Calculated properties

PBEsol predicts that C2HfMg4N8Sn (space group P2/m) has a calculated band gap of 1.7 eV. DD-r2SCANH with spin-orbit coupling gives CsNbO3 (space group P21/c) a calculated band gap of 6.6 eV. HSE06 gives 1T-GeS2 a calculated band gap of 1.4 eV. As measured, GeS2 (amorphous) has an optical gap of 3.07 eV. r²SCAN gives AgIr3O8 (space group Immm) a calculated band gap of 0.0 eV. HSE06 gives GeHf3O16Zr4 (space group P-42m) a calculated band gap of 5.8 eV. r²SCAN predicts that As3Be2Li3Zn (space group P3m1) has a calculated band gap of 1.3 eV. HSE06 gives As2Ga4S3 (space group Cmc21) a calculated band gap of 2.8 eV. HSE06 predicts that Cu2Li4NbS8V (space group P-4m2) has a calculated band gap of 2.6 eV. HSE06 gives ZnPtF6 (space group R-3) a calculated band gap of 4.4 eV. HSE06 predicts that As2Ga3GeSb (space group Pmn21) has a calculated band gap of 0.5 eV. r2SCAN+rVV10 gives In7S7Se2 (space group C2/m) a calculated band gap of 0.0 eV. HSE06 gives Al6HfLa4O24Sr4W (space group C2/m) a calculated band gap of 3.6 eV.